Simulation summary

We ran ωB97M-V/SMD//B3LYP-D4 on the aqueous reaction CH3C(O)OOH + Ge(OH)3(SiH3) → CH3COOH + Ge(OH)3(OSiH3) (undissociated molecules at 1 mol/L in pure water, no explicit solvent) (remark: checked against only a few measurements) and found that its Gibbs energy of reaction at 25 °C is -448.2 kJ/mol and its electronic energy of reaction is -452.7 kJ/mol.